Compound; System; Theory; Remark; Average length of the stretching bonds [angstrom]
α-cristobalite SiO2(101) with a surface NH2 density of 4.9 nm⁻²; "band of the antisymmetric Si-C stretch of CH3 bonded to Si (mixed with the rock of CH3 bonded to Si; motion of the slab's own bonds; the lower in wavenumber of 2 such; one mode per cell) at the reacting site after the step N-H* + SiMe3(NMe2) → N-SiMe3* + HNMe2, 1.6 nm² surface cell"; rev-vdW-DF2; "one of several forms of this termination; the product may have lower forms"; 1.882
clean Si(100)-p(2×2) with buckled dimers; "band of the Si-N stretch of N bonded to two C, Hf and Si (mixed with the skeletal bend at N bonded to two C, Hf and Si; one mode per cell) at the reacting site after the step Hf(NEtMe)4 → Hf(NEtMe)3* + NEtMe*, 1.2 nm² surface cell"; rev-vdW-DF2; the product may have lower forms; 1.887